Simulation summary

Task: estimate the r²SCAN+rVV10 result for a short-circuited thin-film capacitor of (001)-oriented P4mm PbTiO<sub>3</sub> contacted by the RuO<sub>2</sub> planes of two SrRuO<sub>3</sub>(001) electrodes (9 cation planes thick, ending in PbO, cubic perovskite SrRuO3 strained to fit the film, abrupt single-domain model) (remark: not checked against measurements; the film is so thin that its interfaces distort its middle).
Answer: zero-field polarization along the film normal for the mid-film geometry 30.5 μC/cm², electric displacement field at the center of the film 28.3 μC/cm² and out-of-plane strain ε<sub>33</sub> at the film's midplane (reference: bulk at the same in-plane lattice) -4.8 %

Task: estimate the r²SCAN+rVV10 result for the Ru/o-Hf<sub>0.5</sub>Zr<sub>0.5</sub>O<sub>2</sub>/Ru stack in short circuit ((111)-oriented Pca2_1 film, (0001)-oriented metal) (6 cation planes thick, ordered alloy, hcp Ru strained to fit the film, abrupt single-domain model, polarization counted from cubic fluorite, with Nb in place of all the outermost cations and 1/2 O added for each outermost cation at its top interface, polarized away from the top interface) (remark: not checked against measurements).
Answer: polarisation perpendicular to the film for its central atomic structure at E = 0, relative to Fm-3m fluorite 37.2 μC/cm², electric displacement field at the center of the film 39.3 μC/cm², out-of-plane strain ε<sub>33</sub> at the film's midplane (reference: bulk at the same in-plane lattice) 0.0 % and average out-of-plane polar cation–anion displacement in the bulk 0.17 angstrom